Calculations on a W atom (in F4W; bonded to 4 F, and to 2 O of the surface) of the adsorbed product of the step WF5* → WF4* + F* (earlier: WF6 dissociates at its bond to F) on bare wurtzite ZnO(10-10) (coverage 0.75 per nm²) with HSE06 ΔSCF on r²SCAN+rVV10 geometries (remark: not checked against measurements; the product may have lower forms; less sure, as electrons probably drifted into a level that the hole pulls down; less sure for a transition metal in a compound) yield a W 4f7/2 core-level shift with respect to W bound to 6 F atoms in gaseous WF6 of -4.26 eV.
Calculations on a W atom (in F4W; bonded to 4 F, and to 2 O of the surface) of the adsorbed product of the step O-H* + O-WF5* → (O)2WF4* + HF (earlier: WF6 binds at O-H and loses F as HF) on α-cristobalite SiO2(101) with 4.9 single silanols per nm² (coverage 0.61 per nm²) with r²SCAN ΔSCF on r²SCAN+rVV10 geometries (remark: not checked against measurements; the product may have lower forms; less sure, as electrons probably drifted into a level that the hole pulls down; less sure for a transition metal in a compound) yield a W 4f7/2 core-level shift with respect to W bound to 6 F atoms in gaseous WF6 of -2.33 eV and a final-state effect on the W 4f7/2 core-electron binding energy shift from W bonded to 6 F in gaseous WF6 of -1.54 eV.
Calculations on a W atom (in Cl3W; bonded to 3 Cl, and to 4 Cu of the surface) of the adsorbed product of the step WCl4* → WCl3* + Cl* (earlier: WCl5 dissociates at its bond to Cl) on clean Cu(111) surface (areal coverage of 1.14 per square nanometer) with PBEsol ΔSCF on r²SCAN+rVV10 geometries (remark: not checked against measurements; the product may have lower forms; about the mean of a spin-split line; less sure for a transition metal in a compound) yield a shift in W 4f7/2 core ionisation energy (binding energy plus adsorbate-free surface work function) relative to tungsten attached to 6 F in WF6 gas of -8.14 eV.
With r²SCAN ΔSCF on r²SCAN+rVV10 geometries, we obtain for a W atom (bonded to 4 N, and to Ru of the surface) of intact adsorbed W(NtBu)2(NMe2)2 on clean Ru(0001) surface (areal coverage of 0.63 per square nanometer) (remark: not checked against measurements; partly dissociated, with a bond stretched by over 18%; at best metastable, as a reacted form is lower; less sure for a transition metal in a compound) a core-level W 4f7/2 binding-energy shift (relative to W bonded to 4 N in gaseous W(NtBu)2(NMe2)2, after adding the adsorbate-free surface's work function) of -0.80 eV, an initial-state part of the W 4f7/2 shift (relative to W bonded to 4 N in gaseous W(NtBu)2(NMe2)2, after adding the adsorbate-free surface's work function) of 1.88 eV and a final-state (screening) part of the W 4f7/2 shift (relative to W bonded to 4 N in gaseous W(NtBu)2(NMe2)2, after adding the adsorbate-free surface's work function) of -2.68 eV.
With r²SCAN ΔSCF on r²SCAN+rVV10 geometries, we obtain for a W atom (bonded to 6 F, and to N of the surface) of intact adsorbed WF6 on amorphous Si3N4 (F: 4.3 nm⁻², NH: 4.3 nm⁻²) (areal coverage of 0.86 per square nanometer) (remark: not checked against measurements; one small patch, and a learned potential made the glass; the surface is metastable, as it has a lower form; at best metastable, as a reacted form is lower; less sure, as electrons probably drifted into a level that the hole pulls down; less sure for a transition metal in a compound) a W 4f7/2 core-level shift with respect to W bound to 6 F atoms in gaseous WF6 of -3.11 eV and a final-state effect on the W 4f7/2 core-electron binding energy shift from W bonded to 6 F in gaseous WF6 of -1.73 eV.